| formula | symmetry | system | method | volume [Å³ per atom] |
|---|---|---|---|---|
| hexagonal RbPb<sub>2</sub>PBr<sub>2</sub> | P-6m2, no. 187 | -1% (0001) biaxial strain | PBE | 33.0 |